DFT results

DFT (r2SCAN) gives an In atom (bonded to 6 O; 3.43 Å from the defect) at interstitial H (charge -1; as H on metal; nearest metals Zn at 1.7 Å, Ga at 1.9 Å, In at 3.0 Å, In at 3.3 Å and Zn at 3.4 Å) in amorphous form of InGaZnO4 (remark: such values missed their lab check, which had only other elements; a learned potential made the glass; usually not the lowest form at this charge) a quadrupole coupling constant C_Q of ¹¹⁵In of 184 MHz and an asymmetry η_Q of the quadrupole coupling tensor of 0.76. DFT (r2SCAN) predicts that an In atom (neighbours O at 2.12, 2.18, 2.21 and 2.31 Å; H at 1.74 Å; nearest metal Ga at 3.02 Å; 1.74 Å from the defect) at an O vacancy holding one H (charge -1; as H on metal; the missing O was bonded to 2 In and 1 Ga; nearest metals Ga at 1.5 Å, In at 1.7 Å, In at 2.3 Å, Ga at 3.8 Å and In at 3.9 Å) in amorphous multicomponent oxide with In, Ga and Zn cations in a mole ratio of 2:1:1 (remark: such values missed their lab check, which had only other elements; a learned potential made the glass; metals trap two of the electrons, and in HSE06 such forms are almost never as stable as charge +1) has a quadrupole coupling constant C_Q of ¹¹⁵In of -398 MHz and an asymmetry η_Q of the quadrupole coupling tensor of 0.32. LAK on r2SCAN geometries predicts that an In atom (bonded to 6 O and 1 H; to 6 O without the defect; 2.35 Å from the defect) at an O vacancy holding two H (charge 0; as two H on metals; the missing O was bonded to 3 In; nearest metals In at 2.0 Å, In at 2.2 Å, In at 2.3 Å, Ga at 3.0 Å and Zn at 3.1 Å) in amorphous multicomponent oxide with In, Ga and Zn cations in a mole ratio of 4:2:3 (remark: such values missed their lab check, which had only other elements; a learned potential made the glass) has a quadrupole coupling constant C_Q of ¹¹⁵In of -252 MHz. HSE06 on r2SCAN geometries predicts that an In atom (with a share of the trapped electrons; neighbours O at 2.09, 2.22, 2.25 and 2.47 Å; nearest metal Zn at 2.91 Å; 3.88 Å from the defect) at an O vacancy holding one H (charge -1; as H on metal; the missing O was bonded to 1 In and 3 Zn; nearest metals Zn at 2.0 Å, Zn at 2.1 Å, Zn at 2.4 Å, In at 2.5 Å and Zn at 3.1 Å) in a-InZnO (In:Zn = 1:3) (remark: such values missed their lab check, which had only other elements; a learned potential made the glass; it may ionize in a larger cell; metals trap two of the electrons, and in HSE06 such forms are almost never as stable as charge +1; includes a lasting rearrangement of the glass) has a quadrupole coupling constant C_Q of ¹¹⁵In of -275 MHz and an asymmetry η_Q of the quadrupole coupling tensor of 0.73. HSE06 on r2SCAN geometries gives an In atom (bonded to 5 O; 3.85 Å from the defect) at an O vacancy (charge +2; the missing O was bonded to 4 Ga; nearest metals Ga at 2.1 Å, Ga at 2.1 Å, Ga at 2.1 Å, Ga at 2.2 Å and Ga at 3.3 Å) in a-InGaO (In:Ga = 1:2) (remark: such values missed their lab check, which had only other elements; a learned potential made the glass) a quadrupole coupling constant C_Q of ¹¹⁵In of -223 MHz. LAK on r2SCAN geometries gives an In atom (bonded to 6 O at 2.12 to 2.34 Å) (the lower in coupling of 2 such) in amorphous multicomponent oxide with In, Ga and Zn cations in a mole ratio of 2:2:1 (defect-free, melt-quenched sample 7) (remark: such values missed their lab check, which had only other elements; a learned potential made the glass) a quadrupole coupling constant C_Q of ¹¹⁵In of 122 MHz. DFT (r2SCAN) gives an In atom (with a share of the trapped electrons; neighbours O at 2.16, 2.18, 2.32 and 2.36 Å; nearest metal In at 2.90 Å; 5.51 Å from the defect) at interstitial H (charge -1; as a hydroxyl; nearest metals In at 2.6 Å, In at 2.6 Å, Zn at 2.7 Å, Zn at 2.8 Å and Zn at 3.0 Å) in amorphous multicomponent oxide with In, Ga and Zn cations in a mole ratio of 2:1:2 (remark: such values missed their lab check, which had only other elements; a learned potential made the glass; it may ionize in a larger cell; metals trap two of the electrons, and in HSE06 such forms are almost never as stable as charge +1; includes a lasting rearrangement of the glass) a quadrupole coupling constant C_Q of ¹¹⁵In of 161 MHz and an asymmetry η_Q of the quadrupole coupling tensor of 0.85. DFT (r2SCAN) gives an In atom (bonded to 5 O; 3.14 Å from the defect) at interstitial H (charge -1; as a hydroxyl; nearest metals In at 2.4 Å, In at 2.6 Å, In at 2.6 Å, In at 2.9 Å and In at 3.0 Å) in amorphous In-Zn oxide (In:Zn = 5:1) (remark: such values missed their lab check, which had only other elements; a learned potential made the glass; it may ionize in a larger cell; metals trap two of the electrons, and in HSE06 such forms are almost never as stable as charge +1; includes a lasting rearrangement of the glass) a quadrupole coupling constant C_Q of ¹¹⁵In of 252 MHz and an asymmetry η_Q of the quadrupole coupling tensor of 0.65. HSE06 on r2SCAN geometries gives an In atom (neighbours O at 2.12, 2.13, 2.22, 2.27 and 2.44 Å; H at 1.88 Å; nearest metal In at 3.14 Å; 1.88 Å from the defect) at an O vacancy holding one H (charge +1; as H on metal; the missing O was bonded to 4 In; nearest metals In at 2.0 Å, In at 2.4 Å, In at 2.5 Å, In at 2.6 Å and In at 3.2 Å) in a-InGaO (In:Ga = 3:1) (remark: such values missed their lab check, which had only other elements; a learned potential made the glass) a quadrupole coupling constant C_Q of ¹¹⁵In of -262 MHz and an asymmetry η_Q of the quadrupole coupling tensor of 0.10. r2SCAN with semicore states gives an In atom (bonded to 5 O at 2.07 to 2.31 Å) in amorphous multicomponent oxide with In, Ga and Zn cations in a mole ratio of 10:1:1 (defect-free, melt-quenched sample 4) (remark: such values missed their lab check, which had only other elements; a learned potential made the glass) a quadrupole coupling constant C_Q of ¹¹⁵In of -175 MHz. DFT (r2SCAN) predicts that an In atom (bonded to 6 O; 2.93 Å from the defect) at interstitial H (charge +1; as a hydroxyl; nearest metals Zn at 2.3 Å, In at 2.6 Å, Ga at 2.7 Å, In at 2.7 Å and In at 2.9 Å) in amorphous multicomponent oxide with In, Ga and Zn cations in a mole ratio of 4:1:1 (remark: such values missed their lab check, which had only other elements; a learned potential made the glass; includes a lasting rearrangement of the glass) has a quadrupole coupling constant C_Q of ¹¹⁵In of -232 MHz and an asymmetry η_Q of the quadrupole coupling tensor of 0.84. DFT (r2SCAN) predicts that an In atom (bonded to 5 O; 3.06 Å from the defect) at interstitial H (charge +1; as a hydroxyl; nearest metals In at 2.6 Å, Zn at 2.6 Å, In at 2.7 Å, In at 3.1 Å and In at 3.2 Å) in a-InZnO (In:Zn = 2:1) (remark: such values missed their lab check, which had only other elements; a learned potential made the glass; includes a lasting rearrangement of the glass) has a quadrupole coupling constant C_Q of ¹¹⁵In of 262 MHz and an asymmetry η_Q of the quadrupole coupling tensor of 0.63. LAK on r2SCAN geometries predicts that an In atom (bonded to 4 O and 1 H; to 5 O without the defect; 1.90 Å from the defect) at an O vacancy holding two H (charge +2; as one H on metal and a hydroxyl; the missing O was bonded to 2 In and 2 Zn; nearest metals Zn at 1.8 Å, In at 2.1 Å, In at 2.4 Å, Zn at 3.0 Å and Ga at 3.4 Å) in amorphous multicomponent oxide with In, Ga and Zn cations in a mole ratio of 1:1:2 (remark: such values missed their lab check, which had only other elements; a learned potential made the glass) has a quadrupole coupling constant C_Q of ¹¹⁵In of 162 MHz. HSE06 on r2SCAN geometries gives an In atom (bonded to 6 O at 2.13 to 2.42 Å) in amorphous In-Ga-Zn oxide (In:Ga:Zn = 3:1:2) (defect-free, quenched sample 7) (remark: such values missed their lab check, which had only other elements; a learned potential made the glass) a quadrupole coupling constant C_Q of ¹¹⁵In of 258 MHz. LAK on r2SCAN geometries predicts that an In atom (bonded to 5 O and 1 H; to 6 O without the defect; 1.99 Å from the defect) at interstitial H (charge -1; as H on metal; nearest metals In at 1.9 Å, In at 2.0 Å, In at 2.4 Å, Ga at 2.7 Å and Ga at 3.2 Å) in a-InGaO (In:Ga = 2:1) (remark: such values missed their lab check, which had only other elements; a learned potential made the glass; usually not the lowest form at this charge) has a quadrupole coupling constant C_Q of ¹¹⁵In of 207 MHz. r2SCAN with semicore states predicts that an In atom (bonded to 5 O at 2.07 to 2.30 Å) in a-InGaO (In:Ga = 1:1) (defect-free, melt-quenched sample 1) (remark: such values missed their lab check, which had only other elements; a learned potential made the glass) has a quadrupole coupling constant C_Q of ¹¹⁵In of -226 MHz.